{"formula": "TiIr", "case": "(010) film, about 8 Å thick ({110} on the underlying tetragonal axes), with Co for the outermost Ir", "xc": "MS-PBEl", "WF [eV]": 4.03}
{"formula": "MoRu₄Al₃", "sg": "P4/mmm, no. 123", "case": "neutral V(Mo), 32-atom supercell, elemental reference states", "xc": "SevenNet-l3i5 (machine-learned potential)", "formation enthalpy [eV]": 3.00}